Calculated properties

Task: estimate the DFT (PBE) result for CrBr2 (space group P42/mnm) (under an applied pressure of 3 GPa) (remark: doubtful: it includes the strain energy of another functional's geometry).
Answer: H − H(C2/m) -9.83 meV/atom

Q: What does DFT (PBE) give for Se (space group Pbam) (under an applied pressure of 1 GPa) (remark: doubtful)?
A: The H − H(C2/m) is -20.70 meV/atom.

Q: What does DFT (PBEsol) give for Al2O3 (space group R3m) (at 7.5 GPa)?
A: The H − H(C2/m) is 56.02 meV/atom.